compound; symmetry; case; functional; remark; result; experiment
MgZn2O3 (010); Imm2, No. 44; 19.4 Å slab; PBE0@PBE; -; ionization potential 8.08 eV; -
iron diantimonide (010); Pnnm, No. 58; 6.5 Å slab; WC; -; net moment 0.49 μB per atom; -
W2Mo2S7Se; P3m1, No. 156; neutral missing W atom (next to 3 S and 3 Se), 36-atom supercell, referenced to the pure elements; PET-OMat-S+D3(BJ) (machine-learned potential); -; defect formation energy 4.97 eV; -
Mg2ZnPd (110); Fm-3m, No. 225; 4.6 Å slab; r2SCAN; -; density of states within about 0.2 eV of the Fermi level 0.524 states/eV per atom; -
CaBi2O4; Imma, No. 74; -; HSE06@PBE; -; "theoretical widest gap near the Fermi level 2.498 eV; theoretical gap between filled and empty levels 2.498 eV"; -
B1 indium nitride (001); -; 4.7 Å slab; PBEsol; -; density of states within about 0.2 eV of the Fermi level 0.138 states/eV per atom; -
Hf3Se5S; P31m, No. 157; atomically thin sheet, 1L nanosheet; MACE-MPA-0+D3(BJ) (machine-learned potential); -; energy of formation -1.33 eV per atom; -
Mg2ZnO3; P-3m1, No. 164; substitutional P impurity at the O site (next to 6 Mg), 1/27 substitution; PBE; -; "net spin moment of the cell 1 μB; largest spin moment on one atom 0.316 μB"; -
Ta2W (110); P4/mmm, No. 123; 6.9 Å slab; MACE-MPA-0 (machine-learned potential); -; surface energy 2.68 J/m²; -
Al2Ga6Te3Se3S2; Pm; -; r2SCAN+D3(BJ); -; theoretical band gap 1.23 eV; -
InGa3As4; P-4m2, No. 115; -; PET-MAD-S 1.6 (machine-learned potential); -; volume 24.2 Å³ per atom; -
HfZr2N3; P-3m1, No. 164; -; PBEsol; -; "elastic constant C33 442.2 GPa; elastic constant C44 209.1 GPa; Poisson's ratio (Hill average) 0.248; longitudinal speed of sound in a polycrystal 7.216 km/s; transverse speed of sound in a polycrystal 4.175 km/s; elastic Debye temperature 608.8 K"; -
LaPd2Sb2; P4/nmm, No. 129; neutral missing Sb atom (4-fold site), 30-atom supercell, referenced to the pure elements; r2SCAN+rVV10; doubtful: it includes the strain energy of another functional's geometry; defect formation energy 1.38 eV; -
Mg2SnSiN4; I-4, No. 82; -; PBE+D3; doubtful: it includes the strain energy of another functional's geometry; energy of formation -0.92 eV per atom; -
Bi4TeS3Se2; P2/m, No. 10; -; optB88-vdW; -; mean electron mass 0.16 electron masses; -
InGa2AlO6; Cm, No. 8; -; PBE; -; "lattice constant a 12.56 Å; lattice constant b 3.114 Å; lattice constant c 6.033 Å"; -
L12 LaPb3; Pm-3m; -; WC; -; density of states within about 0.2 eV of the Fermi level 0.700 states/eV per atom; -
Bi6TeSe5; P3m1, No. 156; neutral antisite Se on the Bi sublattice (site 1 of 6), 36-atom supercell, referenced to the pure elements; PBEsol+D3(BJ); doubtful: it includes the strain energy of another functional's geometry; defect formation energy -0.31 eV; -
InGaAl2Se2S4; Pm; -; PBEsol; -; "mean distance from Se to its 2 nearest neighbours 2.369 Å; mean distance from S to its 2 nearest neighbours 2.353 Å"; -
hcp Ag; P63/mmc; (0001) surface, 12.1 Å film; PBE+SOC; -; work function 4.33 eV; Ag (Fm-3m): work function 4.74 eV
barium zirconate; I4/mcm, No. 140; neutral missing O atom (site 1 of 2), calculated in a cell of 30 atoms; PBE; -; "mean outward shift of the defect site's first shell of neighbours 0.037 Å; largest shift of a host atom 0.073 Å"; -
Li2TaNbO6 (11-20); R-3, No. 148; 7.7 Å slab; SevenNet-0 (machine-learned potential); -; surface energy 0.97 J/m²; -
HfTiS2Se2; Pm, No. 6; atomically thin sheet, 2L; WC; doubtful; work function 5.49 eV; -
Zn2InGa3O8; R-3m; neutral Li interstitial, 28-atom cell, from the pure elements; SevenNet-0 (machine-learned potential); -; defect formation energy -0.35 eV; -
Sc2InN3 (10-10); P-3m1, No. 164; 5.6 Å slab; r2SCAN; -; work function 2.84 eV; -
Y3Fe2; P6_3/m, No. 176; -; MACE-MPA-0 (machine-learned potential); -; bulk modulus 58 GPa; -
SnGe (0001); R-3m, No. 166; 7.1 Å thick hydrogen-passivated film; PBEsol; -; "distance between the film's outermost nuclei other than H 4.125 Å; shortest distance between two atoms other than H 2.448 Å"; -
TiZrS4; P3m1, No. 156; neutral missing Ti atom, 24-atom supercell, referenced to the pure elements; PET-OMat-S+D3(BJ) (machine-learned potential); -; defect formation energy 7.59 eV; -
copper(I) iodide; P3m1, No. 156; atomically thin sheet, 2L; PBE+D3(BJ); -; cleavage energy 0.34 J/m²; -
Y3ScIn4Al4N12; P3m1, No. 156; substitutional C impurity at the N site (site 4 of 6), 1/12 substitution; PBEsol; -; "lattice constant a 6.432 Å; lattice constant c 7.776 Å; mean distance from the doped site to its 6 nearest neighbours 2.317 Å; change in volume per atom 1.021 %"; -
MnNi2Ge2 (001); Cmcm, No. 63; 9.9 Å slab; PBE; -; work function 4.70 eV; -
CoCu5 (001); P2/m, No. 10; 6.2 Å slab; PBEsol; -; work function 4.94 eV; -